DFT results

[r²SCAN+rVV10] InTe2Tl [I-4m2, tetragonal]: crystal density = 6.87 g/cm³, decomposition energy (negative if stable) = 73 meV/atom, atomization energy per atom = 2.90 eV per atom
[r²SCAN+rVV10] CsMgP [P4/nmm, tetragonal]: crystal density = 3.67 g/cm³, decomposition energy (negative if stable) = -156 meV/atom, atomization energy per atom = 2.86 eV per atom
[r²SCAN+rVV10] Cl4La2O [P21/m, monoclinic], spin-restricted: crystal density = 4.66 g/cm³, atomization energy per atom = 5.48 eV per atom
[r2SCAN] NaNbO3 [Pmc21]: crystal density = 4.58 g/cm³, decomposition energy (negative if stable) = -49 meV/atom, atomization energy per atom = 5.95 eV per atom [experimental value: NaNbO3 (lueshite, Pbcm): density 4.44 g/cm³]